Simulation summary

Compound; Space group; Case; Theory; Remark; Result; measured
ordered WSe₀.₂₅S₁.₇₅; R3m; sheet, 2 layers; HSE06@PBE; doubtful; electron affinity (EA) 3.7 eV; -
ordered Ge₀.₅Si₂.₅N₄; Pm; antimony incorporated on the silicon sublattice (site 5 of 5), 20% Sb; PBEsol; doubtful: the moment doesn't fit the electron count, so bands are partly filled on this k-mesh; "calculated width of the largest electronic gap close to EF 0.741 eV; calculated highest occupied to lowest unoccupied eigenvalue gap 0.000 eV"; -
rhombohedral Cr₂S₃; -; -; PBE; -; largest on-site spin moment 2.809 Bohr magnetons; ordered moment 1.72 μB (β, for Cr, 4.2 K, Cr I site)
ordered W₀.₅Mo₀.₅Te₂; C2/m; sheet, 1 layer; PBE+D3(BJ); doubtful; average electron effective mass 0.50 m₀; -